Simulation summary

## triclinic Cu2HgSnS2Se2 (P1), 2 GPa
PET-OMat-S (machine-learned potential) results
volume: 22.8 Å³/atom

## Cr2Te2BrI (Pmm2), spins alternating (010) planes
HSE03 results
computed bandgap energy: 0.00 eV

## orthorhombic MoB, uniaxially strained by +0.8% along [010]
r²SCAN results
strain energy per atom: 0.899 meV atom⁻¹
applied uniaxial stress (σ > 0 for tension): 3.285 GPa

## tetragonal Pb2ZnReO6 (I4/m)
WC results
remark: doubtful: it includes the strain energy of another functional's geometry
enthalpy of formation: -1.49 eV per atom

## monoclinic CdZrSi2O7 (C2), uniaxially strained by -4.5% along [100]
HSE results
computed lowest direct band-gap energy E_dir: 5.667 eV
hole effective mass (harmonic mean over directions): 2.041 m0
strain energy per atom: 15.71 meV atom⁻¹
applied uniaxial stress (σ > 0 for tension): -8.823 GPa

## NaSb3O4Br2 (Amm2)
r²SCAN results
conduction-band effective mass: 0.59 m0

## monoclinic Ta8Nb3 (C2/m), 4.5 GPa
vdW-DF3-opt2 results
mean density of states in a window of roughly ±0.4 eV centred on EF: 1.344 states/eV per atom

## Mg7NiO8 (P4/mmm)
rigid-ion Morse (force field) results
elastic stiffness constant C44: 106.6 GPa
ν_VRH: 0.250
polycrystalline longitudinal elastic wave velocity vl: 8.910 km/s
shear sound speed (polycrystalline): 5.142 km/s
elastic-constant Debye temperature TD: 803.0 K

## rhombohedral ZnBi2Te (R3m)
rev-vdW-DF2 results
enthalpy of formation: -0.10 eV per atom

## KZnInCl6 (P312)
SevenNet-0 (machine-learned potential) results
enthalpy of formation: -1.41 eV per atom

## orthorhombic ordered Mg0.25Cd0.75O (Cmmm), ordered Imma structure
N12 results
computed bandgap energy: 0.17 eV

## monoclinic Ru2NiCu2Al5 (Cm)
SevenNet-l3i5 (machine-learned potential) results
GH: 47.85 GPa
Hill-averaged Young's modulus: 128.2 GPa
ν_VRH: 0.340
polycrystalline longitudinal elastic wave velocity vl: 5.729 km/s
shear sound speed (polycrystalline): 2.821 km/s
elastic-constant Debye temperature TD: 387.2 K

## tetragonal Cd3LaZr2 (P4/mmm)
GGA-PBEsol results
volume: 22.4 Å³/atom

## trigonal ordered HgS0.25Te0.75 (P3m1)
Stillinger-Weber (force field) results
remark: without LO-TO splitting
highest-frequency Γ mode without LO–TO splitting: 315 cm-1

## C3BrN (P21/m), at 4 GPa
HSE06+D3 results
computed lowest direct band-gap energy E_dir: 4.337 eV
hole effective mass (harmonic mean over directions): 1.073 m0

## cubic CaH2 (Fm-3m), (001) plane strained biaxially by +0.5%
mBEEF results
computed bandgap energy: 1.26 eV